First-principles data

PBEsol on HSE06 geometries predicts that a substitutional Nb atom in cubic diamond (C) (charge -1, spin 1, about Td symmetry) has a N↑ − N↓ summed over all C atoms of 0.88 electrons and a N↑ − N↓ summed over all Nb atoms of 1.12 electrons. DD-PBE0 on HSE06 geometries gives a defect pair of a Si-on-C antisite and a vanadium dopant on a Si site in 4H-SiC (4H polytype, charge 0, spin 1/2, on the quasi-cubic site of C and the quasi-cubic site of Si, about C1 symmetry) a N↑ − N↓ summed over all C atoms of 0.03 electrons, a N↑ − N↓ summed over all Si atoms of 0.06 electrons and a N↑ − N↓ summed over all V atoms of 0.90 electrons.